Calculated properties

We ran r2SCAN on ZnMo [I4/mmm] and found that its Mo 4d partial density of states at the Fermi level per eV per Mo atom is 0.49 and its Zn 3d partial density of states at the Fermi level per eV per Zn atom is 0.011.